N-adsorbed InP(110) (θ = 4.1 N/nm², initially adsorbate-free surface), reaction NH3(g) → N(surface) + 3/2 H2(g), 1.47 nm² cell / r2SCAN+rVV10 (remark: this method missed its lab check on metals; a rebuilt layer, which a real surface needn't reach) / integral reaction energy at this coverage, averaged from zero coverage: 1.04 eV